{"compound": "rutile phase of TiO2", "system": "(111) film biaxially strained by -0.5%, space group C2/m, indexed on the ideal rutile cell with a ≤ b", "method": "DFT (PBEsol)", "remark": "not checked against measurements; its symmetry isn't settled", "lattice constant a [angstrom]": 4.577, "unit-cell dimension b [angstrom]": 4.577, "unit-cell edge length c [angstrom]": 2.940, "cell volume per formula unit [Å³]": 30.79, "largest departure of a unit-cell angle from 90° [degrees]": 0.3}